Simulation summary

## TaVCo₂ (space group P4/mmm, no. 123), cell parameters taken from TaVRu₂
PBEsol results
mean distance to the nearest neighbour: 2.577 Å
mean distance from the Co site to its 13 nearest neighbours: 2.755 Å